Within GFN1-xTB (tight binding), ScGa<sub>3</sub>O<sub>6</sub> (space group R3, rhombohedral) (+1.5% uniaxial deformation along [11-20]) is found to have a V/N of 10 A^3/atom.